DFT results

With r2SCAN, we obtain for CaMg3Pd [Pnma] a Pd NQCC (absolute value) of 45.7 MHz and a highest-frequency Pd NQR line of 13.6 MHz.

With r2SCAN+U, we obtain for CaLaCrWO6 [Pc] a La NQCC (absolute value) of 49.0 MHz, a highest-frequency La NQR line of 9.95 MHz, a principal EFG component Vzz at the Cr site of -2.35 ×10²¹ V/m², an electric field gradient asymmetry η at the chromium nucleus of 0.74, a Cr NQCC (absolute value) of 8.52 MHz and a highest-frequency Cr NQR line of 4.63 MHz.

Calculations on LaMgZn₁₀ [Pmmm] with r2SCAN yield a Mg NQCC (absolute value) of 5.80 MHz and a highest-frequency Mg NQR line of 1.72 MHz.

Calculations on Na4Ga3Ge3O12Br [P-43n] with r2SCAN yield a Ga NQCC (absolute value) of 1.31 MHz, a highest-frequency Ga NQR line of 0.657 MHz, a principal EFG component Vzz at the Ge site of 0.55 ×10²¹ V/m², an electric field gradient asymmetry η at the germanium nucleus of 0.00, a Ge NQCC (absolute value) of 2.61 MHz and a highest-frequency Ge NQR line of 0.435 MHz.

Calculations on Ca₂Pt₃GaAl₄ [P4̄m2] with r2SCAN yield a Ga NQCC (absolute value) of 19.9 MHz and a highest-frequency Ga NQR line of 9.95 MHz.

With r2SCAN, we obtain for BaLa2Mg2In2 [R-3m] a La NQCC (absolute value) of 1.04 MHz, a highest-frequency La NQR line of 0.222 MHz, a principal EFG component Vzz at the Mg site of 1.84 ×10²¹ V/m², an electric field gradient asymmetry η at the magnesium nucleus of 0.00, a Mg NQCC (absolute value) of 8.86 MHz and a highest-frequency Mg NQR line of 2.66 MHz.

With r2SCAN, we obtain for Sc4PdPtCu2 [R-3m] a Cu NQCC (absolute value) of 0.391 MHz and a highest-frequency Cu NQR line of 0.196 MHz.

With r2SCAN, we obtain for TaNb₂Sb [P4₂/mmc] a Nb NQCC (absolute value) of 9.12 MHz, a highest-frequency Nb NQR line of 1.50 MHz, a principal EFG component Vzz at the Sb site of -1.75 ×10²¹ V/m², an electric field gradient asymmetry η at the antimony nucleus of 0.74, a Sb NQCC (absolute value) of 23.0 MHz and a highest-frequency Sb NQR line of 6.35 MHz.

With r2SCAN, we obtain for MoMn₃N [Pm3̄m] a Mn NQCC (absolute value) of 25.0 MHz, a highest-frequency Mn NQR line of 7.50 MHz, a principal EFG component Vzz at the N site of -0.40 ×10²¹ V/m², an electric field gradient asymmetry η at the nitrogen nucleus of 0.00, a N NQCC (absolute value) of 0.198 MHz and a highest-frequency N NQR line of 0.149 MHz.

With r2SCAN+U, we obtain for CaNiP₂O₇ [P1̄] a Ni NQCC (absolute value) of 17.1 MHz and a highest-frequency Ni NQR line of 8.54 MHz.

With r2SCAN, we obtain for HfCuIn [P6₃mc] a Cu NQCC (absolute value) of 0.695 MHz, a highest-frequency Cu NQR line of 0.348 MHz, a principal EFG component Vzz at the In site of 7.56 ×10²¹ V/m², an electric field gradient asymmetry η at the indium nucleus of 0.00, an In NQCC (absolute value) of 141 MHz and a highest-frequency In NQR line of 23.5 MHz.

With r2SCAN, we obtain for Ca₂Ni₄AlSi₃ [P4̄m2] an Al NQCC (absolute value) of 4.06 MHz and a highest-frequency Al NQR line of 1.22 MHz.

With r2SCAN+rVV10, we obtain for La₃CoBi [Pnma] a Bi NQCC (absolute value) of 77.8 MHz and a highest-frequency Bi NQR line of 12.8 MHz.

With r2SCAN, we obtain for Y₄CuZn₂Al [R3̄m] a Zn NQCC (absolute value) of 0.153 MHz, a highest-frequency Zn NQR line of 0.046 MHz, a principal EFG component Vzz at the Al site of -0.41 ×10²¹ V/m², an electric field gradient asymmetry η at the aluminum nucleus of 0.00, an Al NQCC (absolute value) of 1.46 MHz and a highest-frequency Al NQR line of 0.437 MHz.

With r2SCAN, we obtain for Hf₂Zr [I4/mmm] a Zr NQCC (absolute value) of 8.10 MHz and a highest-frequency Zr NQR line of 2.43 MHz.

With r2SCAN, we obtain for La₂MgCu [P4/mmm] a Mg NQCC (absolute value) of 0.649 MHz, a highest-frequency Mg NQR line of 0.195 MHz, a principal EFG component Vzz at the Cu site of -0.34 ×10²¹ V/m², an electric field gradient asymmetry η at the copper nucleus of 0.00, a Cu NQCC (absolute value) of 1.81 MHz and a highest-frequency Cu NQR line of 0.904 MHz.

With r2SCAN+rVV10, we obtain for Eu₃As₂S₈ [R3̄c] an As NQCC (absolute value) of 15.7 MHz and a highest-frequency As NQR line of 7.87 MHz.

Calculations on Ca₂Pd₃ZnAs₄ [P4̄m2] with r2SCAN yield a Zn NQCC (absolute value) of 1.24 MHz and a highest-frequency Zn NQR line of 0.371 MHz.

Calculations on Ti₉Ga₂Al [P4/mmm] with r2SCAN yield an Al NQCC (absolute value) of 0.960 MHz and a highest-frequency Al NQR line of 0.288 MHz.

With r2SCAN, we obtain for Ag₃VCl₂F₆ [C2/m] a Cl NQCC (absolute value) of 17.1 MHz and a highest-frequency Cl NQR line of 9.33 MHz.

Calculations on LaMgCuSi2 [I-4m2] with r2SCAN yield a Mg NQCC (absolute value) of 4.02 MHz, a highest-frequency Mg NQR line of 1.21 MHz, a principal EFG component Vzz at the Cu site of -0.73 ×10²¹ V/m², an electric field gradient asymmetry η at the copper nucleus of 0.00, a Cu NQCC (absolute value) of 3.87 MHz and a highest-frequency Cu NQR line of 1.94 MHz.

With r2SCAN, we obtain for Ba₂Gd₂Si₄O₁₃ [C2/c] a Gd NQCC (absolute value) of 279 MHz and a highest-frequency Gd NQR line of 154 MHz.

Calculations on Mg₂Zr₃Pd₃ [P6₃/mcm] with r2SCAN yield a Zr NQCC (absolute value) of 12.7 MHz, a highest-frequency Zr NQR line of 3.51 MHz, a principal EFG component Vzz at the Pd site of -3.98 ×10²¹ V/m², an electric field gradient asymmetry η at the palladium nucleus of 0.07, a Pd NQCC (absolute value) of 63.5 MHz and a highest-frequency Pd NQR line of 19.0 MHz.

With r2SCAN, we obtain for Ba2Ca2Mg15 [R-3m] a Ca NQCC (absolute value) of 4.31 MHz and a highest-frequency Ca NQR line of 0.924 MHz.

With r2SCAN, we obtain for ZrNbGe [I4/mmm] a Nb NQCC (absolute value) of 12.9 MHz, a highest-frequency Nb NQR line of 1.99 MHz, a principal EFG component Vzz at the Ge site of -1.75 ×10²¹ V/m², an electric field gradient asymmetry η at the germanium nucleus of 0.00, a Ge NQCC (absolute value) of 8.27 MHz and a highest-frequency Ge NQR line of 1.38 MHz.

With r2SCAN, we obtain for NiPdB [Fdd2] a Pd NQCC (absolute value) of 57.3 MHz, a highest-frequency Pd NQR line of 16.0 MHz, a principal EFG component Vzz at the B site of 0.21 ×10²¹ V/m², an electric field gradient asymmetry η at the boron nucleus of 0.35, a B NQCC (absolute value) of 0.203 MHz and a highest-frequency B NQR line of 0.104 MHz.

With r2SCAN+rVV10, we obtain for 1T-molybdenum disulfide [P3̄m1] a S NQCC (absolute value) of 6.96 MHz and a highest-frequency S NQR line of 3.48 MHz.

Calculations on Cr₂VO₅ [I4₁/amd] with r2SCAN+U yield a V NQCC (absolute value) of 13.2 MHz and a highest-frequency V NQR line of 2.83 MHz.

With r2SCAN, we obtain for millerite (nickel(II) sulfide) a S NQCC (absolute value) of 0.982 MHz and a highest-frequency S NQR line of 0.496 MHz.

Calculations on Sr2DyRuO6 [P21/c] with r2SCAN yield a Ru NQCC (absolute value) of 5.72 MHz and a highest-frequency Ru NQR line of 1.54 MHz.

With r2SCAN+rVV10, we obtain for ordered LiGa₀.₅Al₀.₅Te₂ [I4̄] an Al NQCC (absolute value) of 0.724 MHz, a highest-frequency Al NQR line of 0.217 MHz, a principal EFG component Vzz at the Te site of -33.2 ×10²¹ V/m² and an electric field gradient asymmetry η at the tellurium nucleus of 0.88.

With r2SCAN+rVV10, we obtain for C₁₆H₁₄N₂OS [P2₁] a S NQCC (absolute value) of 36.8 MHz and a highest-frequency S NQR line of 20.2 MHz.